[DFT-r2SCAN] orthorhombic GeOsS (space group No. 31): energy relative to competing phases = 12 meV atom⁻¹
[DFT-r2SCAN] monoclinic NaAlSi₂S₆ (space group No. 9): energy relative to competing phases = 4 meV atom⁻¹
[DFT-r2SCAN] cubic Sc₂BeZn (space group No. 225): energy relative to competing phases = 63 meV atom⁻¹, total density of states (TDOS) at EF = 0.71 per eV per atom
[DFT-r2SCAN] tetragonal Li₂CdSiO₄ (space group No. 121): energy relative to competing phases = 13 meV atom⁻¹